DFT results

substitutional F on the O site in amorphous In-Ga-O (In:Ga = 1:1), O site originally coordinated by Ga (1.83 Å) and two In (2.09 and 2.10 Å); HSE06 (relaxed in HSE06) (remark: a learned potential made the glass; not checked against measurements; one site in one model); O vacancy filling energy relative to ½F2 (q = +2 empty, q = +1 filled, E_F at the CBM, negative if exothermic): -3.87 eV
substitutional N on the O site in amorphous In-Ga-O (In:Ga = 3:1), O site originally coordinated by four In atoms at 2.15, 2.16, 2.17 and 2.21 Å; HSE06 (remark: a learned potential made the glass; not checked against measurements, and a related check on crystals missed; one site in one model); O vacancy filling energy relative to ½N2 (q = 0 empty, q = -1 filled, E_F at the CBM, negative if exothermic): -0.14 eV; O vacancy filling energy relative to ½N2 (q = +2 empty, q = -1 filled, E_F at the CBM, negative if exothermic): -0.10 eV
substitutional N on the O site in amorphous In-Zn-O (In:Zn = 1:3), on a fourfold-coordinated O site with Zn (1.97, 1.99, 2.06 Å) and In (2.22 Å) neighbors in the pristine host; HISS (remark: a learned potential made the glass; not checked against measurements, and a related check on crystals missed; one site in one model); O vacancy filling energy relative to ½N2 (q = 0 empty, q = -1 filled, E_F at the CBM, negative if exothermic): -0.63 eV; O vacancy filling energy relative to ½N2 (q = +2 empty, q = -1 filled, E_F at the CBM, negative if exothermic): -0.75 eV
chlorine incorporated in place of oxygen in an amorphous oxide of In, Ga and Zn in the atomic ratio 1:1:4, O site originally coordinated by Ga (1.82 Å) and two Zn (1.90 and 1.94 Å); DD-PBE0 (remark: a learned potential made the glass; not checked against measurements; one site in one model); O vacancy filling energy relative to ½Cl2 (q = 0 empty, q = +1 filled, E_F at the CBM, negative if exothermic): -1.65 eV; O vacancy filling energy relative to ½Cl2 (q = +2 empty, q = +1 filled, E_F at the CBM, negative if exothermic): -3.02 eV